{"formula": "HfPt2S6", "sg": "R-3, #148", "case": "atomically thin sheet, 3 monolayers", "xc": "HSE06+D3", "CBM effective mass [m₀]": 0.84}
{"formula": "SrHOI", "sg": "P63mc, #186", "xc": "r2SCAN meta-GGA", "CBM effective mass [m₀]": 0.36}
{"formula": "WMoSe2Te2", "sg": "Cm, #8", "case": "atomically thin sheet, 3 monolayers", "xc": "optB88-vdW", "CBM effective mass [m₀]": 0.53}
{"formula": "BaScCuSe3", "sg": "P21/m", "xc": "TM", "CBM effective mass [m₀]": 0.54}
{"formula": "Ba2Zr3O8", "sg": "C2/m, #12", "xc": "DFT (PBEsol)", "CBM effective mass [m₀]": 1.27}
{"formula": "oxovanadium(V) phosphate", "sg": "P4/nmm, #129", "xc": "HSE06+D3", "CBM effective mass [m₀]": 2.10}
{"formula": "Li2TeCl6", "sg": "P-31m", "case": "sheet, 3 layers", "xc": "rVV10", "CBM effective mass [m₀]": 0.94}
{"formula": "HfZrPdS6", "sg": "P1, #1", "xc": "r2SCAN meta-GGA", "remark": "doubtful", "CBM effective mass [m₀]": 0.75}
{"formula": "CdAt2", "sg": "R-3m, #166", "case": "atomically thin sheet, 4 monolayers", "xc": "r2SCAN+D3(BJ)", "remark": "doubtful", "CBM effective mass [m₀]": 0.37}
{"formula": "PbZnSe2", "sg": "P63mc", "xc": "r2SCAN+rVV10", "CBM effective mass [m₀]": 0.27}
{"formula": "Hf2TiS5Se", "sg": "Cm", "xc": "r2SCAN+D3(BJ)", "remark": "doubtful", "CBM effective mass [m₀]": 0.68}
{"formula": "CaMgSbI", "sg": "R-3m, #166", "case": "atomically thin sheet, 2 monolayers", "xc": "HSE06+D3", "CBM effective mass [m₀]": 0.25}